tetragonal SnAlNaSe4 in I-4 / AM05 / calculated band gap Eg 2.1 eV
B3N2P in Imm2, +3.6% biaxial strain in the (100) plane / HSE06 hybrid DFT / calculated Eg^dir 1.119 eV
cubic Ru2HfGe in Fm-3m / r²SCAN+SOC / electronic DOS in a window of about ±0.2 eV centered on the Fermi energy 0.082 states/eV per atom
tetragonal PtPd2Ta in P4/mmm / HSE06 hybrid DFT (remark: without LO-TO splitting) / highest-frequency Γ mode without LO–TO splitting 205 cm^-1
tetragonal Pt3V2 in I4/mmm / DFT-LDA / mean atomic volume 14 Å³ per atom
tetragonal InAg2BS4 in I-4 / MVS / electron band mass 0.24 mₑ
Zn4STe3 in Amm2 / evGW0@r²SCAN / calculated band gap Eg 1.7 eV
Pb5C4Ge in I-4m2 / PET-OMat-S (machine-learned potential) / mean atomic volume 22 Å³ per atom